Computed values

According to DFT-r2SCAN, BaLaAl2Ge2 (P-3m1) has a nearest neighbours (Al–Ge) of 2.48 Å, a nearest neighbours (La–Al) of 3.34 Å and a nearest neighbours (Ba–Ge) of 3.56 Å.
At the DFT-r2SCAN level, cubic Cu$_5$Zr (F$\bar{4}$3m, #216) shows a nearest neighbours (Cu–Cu) of 2.40 Å and a nearest neighbours (Zr–Cu) of 2.83 Å.